Simulation summary

With r²SCAN shifted to the HSE06 gap, we obtain for YNb3S6 [P63/mcm] a computed onset above band gap of 0.87 eV, an onset of direct absorption at 10 per μm of 2.05 eV, a direct absorption at 589 nm of 16 per μm and an efficiency of an ideal solar cell 0.5 μm thick by direct absorption of 11.2 %.
With r2SCAN, we obtain for BaOs2Si2 [Fddd] an electrons per atom (filled shells, Ba 5p) of 6.0, a band centre from the Fermi level (filled shells, Ba 5p) of -13.10 eV, an electrons per atom (filled shells, Os 5d) of 7.4, a band centre from the Fermi level (filled shells, Os 5d) of -2.45 eV, an electrons per atom (filled shells, Si 3p) of 2.9 and a band centre from the Fermi level (filled shells, Si 3p) of -3.43 eV.